First-principles data

compound, symmetry, case, theory, remark, result
TlTi2(PO4)3, R-3c, -, HSE06, -, net magnetization 0.00 Bohr magnetons per atom
copper(I) perrhenate, No. 63, (011)-oriented surface, r2SCAN+U+rVV10, -, surface formation energy 0.41 J m⁻²
ScCuSn, No. 216, -, r²SCAN, -, bulk modulus K 94 GPa
Zr8Rh4PdCu3Sn8, No. 81, -, r²SCAN, -, calculated bandgap 0.00 eV
CsErS2, No. 166, -, HSE06, 4f levels left out, calculated bandgap 3.04 eV
InAlOTe2, No. 8, (201)-oriented surface, r2SCAN+rVV10, -, surface formation energy 0.41 J m⁻²
AuSi7(P2O7)8, No. 2, -, r²SCAN, the magnetic order is undecided, maximum atomic magnetic moment μ_max 0.38 μB; magnetization 0.01 T
Ta7Ru16Al9, No. 123, -, r²SCAN, -, net magnetization 0.00 Bohr magnetons per atom
Ba2Y3Te6, No. 12, "neutral V(Te), Te-rich regime", r2SCAN+rVV10, -, defect formation energy 4.51 eV
cobalt(II) selenide, No. 160, -, r²SCAN, -, calculated bandgap 0.00 eV
CuInF6, No. 148, -, HSE06+D3, -, calculated smallest direct gap 4.09 eV; calculated E_gap with SO coupling 4.05 eV; ρ_calc 4.85 g/cm^3; E_compound − E_competing phases 0 meV/atom
Rb2Mg7Te8, P-4m2, -, r2SCAN+rVV10, -, ρ_calc 3.86 g/cm^3; E_compound − E_competing phases 57 meV/atom; cohesive energy 3.08 eV atom⁻¹
Sc2BrF5, No. 123, -, r²SCAN, -, shear elastic modulus 37 GPa; modulus of elasticity 96 GPa
Hf6Ta3Sn4C6, No. 164, -, r²SCAN, -, net magnetization 0.00 Bohr magnetons per atom
NaSr3Ir2Ta2O12, No. 148, -, r²SCAN, -, net magnetization 0.05 Bohr magnetons per atom
In2W2Mo3O10, No. 2, -, r²SCAN, -, atomic volume 14.6 A^3/atom
Hf3ZrC3N, No. 186, -, r²SCAN, -, shear elastic modulus 179 GPa; modulus of elasticity 432 GPa
TaW, Cmmm, -, r2SCAN+rVV10, -, atomic volume 16.6 A^3/atom
VCu, P4/nmm, -, HSE06, -, calculated bandgap 0.00 eV
KBa2Ge3SbSe, No. 12, -, HSE06, -, calculated smallest direct gap 1.26 eV; calculated E_gap with SO coupling 1.18 eV
copper aluminum ditelluride, No. 115, -, r²SCAN, -, shear elastic modulus 27 GPa; modulus of elasticity 70 GPa
ScHfAu4, No. 65, -, r²SCAN, -, ΔH_f -0.77 eV atom⁻¹
Nb2Pt9B4, No. 123, -, r2SCAN+rVV10, -, calculated bandgap 0.00 eV
Rb2Ba3Mo3Re2O20, No. 88, -, r²SCAN, -, elongation of the Wulff shape 1; equilibrium morphology flatness 1.57; ⟨γ⟩_Wulff 0.37 J m⁻²; energy of formation of a 5 nm nanocrystal -2.403 eV atom⁻¹; sphericity Ψ of the equilibrium particle shape 0.88